Crystal	Symmetry	System	Method	Remark	Result	experiment
KCuO	I4/mmm	same cell size and shape as RbCuO	PBEsol	doubtful	directionally averaged hole effective mass (harmonic mean) 4.743 mₑ	-
Bi5SbTe9	-	sheet, -0.5% biaxial strain in its plane	PBEsol	-	ionization potential 5.23 eV	-
galena (PbS)	-	at 2 GPa	GW (G₀W₀@PBE)	-	theoretical direct band gap 0.615 eV	PbS (rocksalt, Fm-3m) at ambient pressure: smallest direct gap = 0.41 eV (300 K, direct)
LaScB₂O₆	R3̄	under uniaxial strain of +0.75% in the [112̄0] direction	MACE-MPA-0 (machine-learned potential)	-	mean atomic volume 12.1 A^3/atom	-
Cu₂ScGaO₄	P3̄m1	-	PBEsol	-	bulk modulus K 154 GPa	-
GeSb₂Se₂Te₂	Imm2	at 2 GPa	PET-MAD-S 1.6 (machine-learned potential)	-	mean atomic volume 28.7 A^3/atom	-
3R-MoS₂	-	biaxially strained by +1.5% in the (0001) plane	rev-vdW-DF2	-	strain energy 6.469 meV/atom; avg. in-plane stress (+ = tension) 3.861 GPa	-
ScInAl2O6	P-3m1	-1% uniaxial strain along [11-20]	PBEsol	-	theoretical bandgap 2.94 eV	-
Lu₂In₃Al₃	Pmm2	-	PET-OMAD-S (machine-learned potential)	-	enthalpy of formation -0.34 eV/atom	-
Pb3ZrTi2O9	Pmm2	+1% biaxial strain in the (100) plane	PBEsol	doubtful	directionally averaged hole effective mass (harmonic mean) 0.516 mₑ	-
Cu8O3S	P-42m	-	PBEsol	-	mean atomic volume 14.0 A^3/atom	-
Sb10Te3	R-3m	-1.5% biaxial strain in the (0001) plane	PET-OMat-S (machine-learned potential)	-	strain energy 2.714 meV/atom; avg. in-plane stress (+ = tension) -0.862 GPa	-
TiWCN	R3m	-	PET-MAD-S 1.6 (machine-learned potential)	without LO-TO splitting	highest phonon wavenumber at q = 0 (without LO–TO splitting) 663 1/cm	-
La₂HfN₂Se₂	P6̄m2	-	r2SCAN	doubtful: the gap is so narrow that the bands may be inverted	directionally averaged hole effective mass (harmonic mean) 0.193 mₑ	-
InGa2Al3N6	P31m	-	r2SCAN	-	enthalpy of formation -1.01 eV/atom	-
TaNb3N4	C2	-	MACE-MPA-0 (machine-learned potential)	-	G_Hill 156.1 GPa; VRH-averaged elastic modulus E 408.0 GPa	-
MoSeTe	-	sheet, +3% biaxial strain in its plane	PBE	doubtful	ionization potential 5.46 eV	-
Ag₂CuNi	P4/mmm	at 16 GPa	AM05	-	mean atomic volume 12.7 A^3/atom	-
SnS2	I-42d	-	PBE+D3(BJ)	-	energy relative to the P63mc phase 113.2 meV/atom	-
GeSnS3Se	P3m1	-1.5% biaxial strain in the (0001) plane	r2SCAN+D3(BJ)	-	unit cell dimension a 3.526 angstrom; cell parameter along the c axis 12.05 angstrom; mass density 4.689 g/cm³; mean NN distance 2.505 angstrom; shortest bond length from Ge to its first coordination sphere 2.440 angstrom; longest center-to-vertex distance in the Ge coordination polyhedron 2.443 angstrom	-
WO₃	P4̄2₁m	under uniaxial strain of +1.5% in the [110] direction	HSE06@PBE	-	theoretical bandgap 3.06 eV	unstrained WO3 (phase not stated): band gap = 2.8 eV (indirect, approximate)
ScSi₂TaO₈	I4̄m2	-	LDA	-	unit cell dimension a 6.440 angstrom; cell parameter along the c axis 5.884 angstrom; mass density 5.581 g/cm³; mean NN distance 1.694 angstrom	-
MgZnSn₂O₆	R3	biaxially strained by -2% in the (0001) plane	PBEsol	-	strain energy 10.76 meV/atom; avg. in-plane stress (+ = tension) -7.372 GPa	-
TaVN₂	P6̄m2	biaxially strained by -2.4% in the (101̄0) plane	PBE	-	mean atomic volume 9.5 A^3/atom	-